At the r2SCAN+rVV10 level, MgIn5Se8 in F-43m shows a volume of 26.4 Å³ per atom.
At the r2SCAN+rVV10 level, NaAg2OsBr8 in P2/m shows a states at the Fermi level of 0.29 per eV per atom.
At the r2SCAN meta-GGA level, GeSi2P4 in P-42m shows a mean Bader charge (Ge) of 0.70 e, a mean Bader charge (Si) of 1.96 e and a mean Bader charge (P) of -1.16 e.
At the r2SCAN meta-GGA level, Sr2Ni3CuGe2 in P3m1 shows an absorption of a small sphere in water (400 to 700 nm) of 29 μm²/μm³ and an absorption of a small sphere in water (700 to 1350 nm) of 6.2 μm²/μm³.
According to r2SCAN+rVV10 shifted to the HSE06 gap, NiH6I2 in C2/m has a refractive index at long wavelengths of 1.86, an electronic permittivity of 3.46, a refractive index at 589 nm of 1.94, a birefringence at long wavelengths of 0.450, a birefringence at 589 nm of 0.540 and an onset of direct absorption at 1 per μm of 3.01 eV.
At the r2SCAN meta-GGA level, SrCa2Cu2Si2 in R-3m shows a magnetisation of 0.025 T and a spin polarisation at Fermi level of 29 %.
At the r2SCAN meta-GGA level, Ca2NiAl4Sn2 in I4/mmm shows a quadrupole coupling size (Ni) of 5.87 MHz, a highest NQR line (Ni) of 2.94 MHz, a field gradient Vzz (Al) of 3.10 ×10²¹ V/m², a field gradient's asymmetry (Al) of 0.47, a quadrupole coupling size (Al) of 11.0 MHz and a highest NQR line (Al) of 3.17 MHz.
At the r2SCAN+rVV10 level, C15H15NO5 in P-1 shows a distance to the next valence band of 0.01 eV.
According to r2SCAN + spin-orbit coupling, C7H5Br2NO in P212121 has a r2SCAN gap with the coupling of 4.15 eV.
According to r2SCAN+U, Li4CrO4 in Cmcm has an energy above hull of 17 meV/atom and a density of 2.76 g/cm³.
At the r2SCAN meta-GGA level, Rb2Cd3(SO4)3(OH)2·2H2O in Cmc21 shows a hole mass (along c) of 2.5 m_e and a hole mass (along b) of 14 m_e.
According to r2SCAN+U, Na4CoO3 in Cc has a bulk modulus of 52 GPa.
At the r2SCAN meta-GGA level, ordered AgGa0.5Al0.5 in Pmm2 shows a unscreened plasma energy of free electrons of 6.84 eV, a least unscreened plasma energy over polarisations of 6.36 eV, a lowest plasmon of 10.84 eV, a plasmonic quality −ε1/ε2 at 633 nm of 0.88, a sunlight absorbed by an opaque piece of 25 % and a daylight through a 10 nm film of 16 %.
At the HSE06 hybrid DFT level, C6H12Li2O12S2 in P-1 shows a calculated least direct gap of 4.37 eV and a calculated band gap with spin-orbit coupling of 4.30 eV.
At the r2SCAN meta-GGA level, Tl2PaW3O12 in R-3m shows a magnetic moment of 0.00 μB per atom.
According to r2SCAN meta-GGA, La2Ag4Al3Sn in P-4m2 has a formation energy of -0.39 eV per atom.
At the r2SCAN meta-GGA level, Fe6Al2C in P4/mmm shows a magnetisation of 0.62 T and a spin polarisation at Fermi level of -12 %.
According to r2SCAN+rVV10, C10H10Br2HgN6O2 in P-1 has an electrons per atom (filled shells, Hg 5d) of 10, a band centre from the valence band top (filled shells, Hg 5d) of -5.58 eV, an electrons per atom (filled shells, C 2p) of 2.3, a band centre from the valence band top (filled shells, C 2p) of -5.62 eV, an electrons per atom (filled shells, O 2p) of 4.7 and a band centre from the valence band top (filled shells, O 2p) of -3.20 eV.
At the r2SCAN+rVV10 level, Ca3Cu2O4I2 in I4/mmm shows an electron mass (in the ab plane) of 0.73 m_e.
According to r2SCAN+rVV10, palladium selenite in C2/m has an electron effective mass of 1.20 electron masses.
At the r2SCAN+rVV10 level, Li2Ca(CO3)2 in R-3 shows a nearest neighbours (C–O) of 1.29 Å, a nearest neighbours (Li–O) of 1.94 Å and a nearest neighbours (Ca–O) of 2.33 Å.
According to r2SCAN+rVV10, BiCdO2I in P21/m has an electrons per atom (filled shells, Bi 6s) of 1.7, a band centre from the valence band top (filled shells, Bi 6s) of -8.52 eV, an electrons per atom (filled shells, Bi 6p) of 1.5, a band centre from the valence band top (filled shells, Bi 6p) of -3.53 eV, an electrons per atom (filled shells, Cd 4d) of 9.9 and a band centre from the valence band top (filled shells, Cd 4d) of -7.23 eV.
At the r2SCAN+rVV10 level, C15H12N2OS in P-1 shows a distance to the next valence band of 0.07 eV.
At the r2SCAN+rVV10 shifted to the HSE06 gap level, C7H5ClN4O in P21/c shows a refractive index at long wavelengths of 1.80, an electronic permittivity of 3.24, a refractive index at 589 nm of 1.85, a birefringence at long wavelengths of 0.296, a birefringence at 589 nm of 0.333 and a Abbe number of 23.